First-principles data

Within DFT-PBEsol, In3B5P6As2 [R3m] is found to have a density of states within about 0.4 eV of the Fermi level of 0.215 states/eV per atom.

Sn12Cr [Im-3] was studied in DFT-r2SCAN, where its density of states within about 0.4 eV of the Fermi level equals 0.512 states/eV per atom, its spin polarisation near the Fermi level equals 4.39 %, its shear modulus (Hill average) equals 6.54 GPa, its Young's modulus (Hill average) equals 18.76 GPa, its elastic constant C11 equals 57.21 GPa and its elastic constant C12 equals 42.98 GPa.

Within DFT-r2SCAN, Mn2ScBa3O9 [P-3m1] (remark: not the ground state) is found to have a density of states within about 0.4 eV of the Fermi level of 0.529 states/eV per atom, a spin polarisation near the Fermi level of -3.95 % and a largest spin moment on one atom of 2.719 μB.

Within DFT-PBEsol, Ta2Sn2PtS10 [P-3m1] is found to have a density of states within about 0.4 eV of the Fermi level of 0.246 states/eV per atom.

Within r2SCAN+SOC, Lu2AsTe [P63/mmc] is found to have a density of states within about 0.4 eV of the Fermi level of 0.374 states/eV per atom.

Within MS1, SnAuSb [P213] ((001) plane strained biaxially by +1%) is found to have a density of states within about 0.4 eV of the Fermi level of 0.411 states/eV per atom.

Pb2AgCu3S4Se2 [P1] (using the Cu3AgSn2S4Se2 cell parameters) was studied in DFT-PBEsol, where its density of states within about 0.4 eV of the Fermi level equals 0.571 states/eV per atom.

Rh2MnMg [R-3m] was studied in DFT-PBEsol, where its density of states within about 0.4 eV of the Fermi level equals 0.674 states/eV per atom, its shear modulus (Hill average) equals 75.22 GPa, its Young's modulus (Hill average) equals 196.1 GPa, its elastic constant C11 equals 290.9 GPa, its elastic constant C12 equals 115.2 GPa and its elastic constant C13 equals 92.86 GPa.

Within DFT-r2SCAN, Ti5ScN6 [C2/m] is found to have a density of states within about 0.4 eV of the Fermi level of 0.381 states/eV per atom.

ZrW3S6Te2 [Imm2] (uniaxial strain ε = +2% along [001]) was studied in r2SCAN+D3(BJ), where its density of states within about 0.4 eV of the Fermi level equals 0.363 states/eV per atom, its energy relative to the unstrained cell equals 4.233 meV/atom and its uniaxial stress, positive in tension equals 3.240 GPa.

MoZnN2 [P3m1] was studied in SCAN+rVV10, where its density of states within about 0.4 eV of the Fermi level equals 0.462 states/eV per atom.

Within vdW-DF2, SnCdCu2SeTe3 [Cm] is found to have a density of states within about 0.4 eV of the Fermi level of 0.153 states/eV per atom.

GaMnCo2 [P4/mmm] (P4/mmm ordering, 67% unlike pairs) was studied in SOGGA (remark: doubtful: the result may owe much to the strain of another method's geometry), where its density of states within about 0.4 eV of the Fermi level equals 0.751 states/eV per atom.

Within WC, HfZrTiN3 [P2/m] is found to have a density of states within about 0.4 eV of the Fermi level of 0.352 states/eV per atom.

Within DFT-r2SCAN, VTiHfN4 [Cmc21] is found to have a density of states within about 0.4 eV of the Fermi level of 0.287 states/eV per atom.

RhPdBaGe2 [F222] was studied in DFT-r2SCAN, where its density of states within about 0.4 eV of the Fermi level equals 0.519 states/eV per atom.